First-principles data

SiO$_2$(101) (α-cristobalite, 4.9 single silanols/nm²), reaction O-GaMe2* + AcOH → O-GaMe(OAc)* + CH4 (co-reactant's ligand exchange; following O-H* + GaMe3 → O-GaMe2* + CH4; the grafted Ga is bonded to one O and one OH of the surface), A$_{cell}$ = 1.63 nm² by r²SCAN+rVV10 (remark: includes a rearrangement of the surface) -> zero-point correction to the adsorption energy before reaction 0.02 eV